First-principles data

At the r2SCAN level, Sn₃NO₄F₃ [R3] shows a crystal density of 4.247 g cm⁻³, a nearest-neighbor distance averaged over all atoms of 1.767 angstrom, an a of 11.29 angstrom, a unit-cell edge length c of 5.219 angstrom and a mean distance between the nitrogen site and the 4 closest atoms of 1.574 angstrom.
According to AM05, Ag₅InF₈ [C2/m] (remark: doubtful: it includes the strain energy of another functional's geometry) has an E_form of -1.3 eV atom⁻¹.
At the HSE06 level, Al₂Se₃ (aluminum selenide) [R3̄c] (same cell size and shape as Cr₂Se₃) shows a computed minimum direct energy gap of 2.541 eV. Experimentally, unstrained Al2Se3 (defect wurtzite, P63mc) has a band gap of 3.1 eV (300 K).
According to LAK, Yb₂AgPtSb₂ [P4̄m2] (remark: doubtful: it includes the strain energy of another functional's geometry) has an excess enthalpy over a mechanical mixture of F4̄3m YbPtSb and F4̄3m YbAgSb of 15.68 meV/atom.
According to PBEsol, ordered Zn₀.₇₅Cd₀.₂₅O [Pm3̄m] (remark: doubtful: the cell and its end members may not have kept one structure) has an excess enthalpy over a mechanical mixture of Fm3̄m ZnO and Fm3̄m CdO of 91.15 meV/atom.
According to rVV10, ScAlSb₂S₆ [R3m] has a computed minimum direct energy gap of 1.007 eV.
At the BEEF-vdW level, Cu₂SnSeTe₂ [Cmc2₁] shows a DOS within ~0.4 eV of EF of 0.308 states/eV per atom.
According to optB88-vdW, AgAl3 [Pmmm] has a DOS within ~0.2 eV of EF of 0.315 states/eV per atom.
At the PBEsol level, ordered Ba₀.₈Sr₀.₂Te [I4/mmm] shows an elastic stiffness coefficient c13 of 9.24 GPa, an elastic stiffness coefficient c33 of 79.64 GPa, an elastic stiffness coefficient c44 of 11.53 GPa, a Poisson's ratio (Voigt–Reuss–Hill average) of 0.263, a longitudinal wave speed cL in a polycrystal of 3.317 km/s and a transverse wave speed cT in a polycrystalline solid of 1.881 km/s.
According to r2SCAN, ordered SnPbS₁.₅Se₀.₅ [Cm] (remark: doubtful: the cell and its end members may not have kept one structure) has an excess enthalpy over a mechanical mixture of C2/m Pb₄S₃Se and C2/m Sn₄S₃Se of 1.443 meV/atom.
According to PBEsol, ordered LaAlSe₁.₅S₀.₅ [Pm] has a ΘD (elastic) of 320.7 K.
According to LDA, MoTa2VC3 [R3m] (remark: doubtful: it includes the strain energy of another functional's geometry) has an E_form of -0.5 eV atom⁻¹.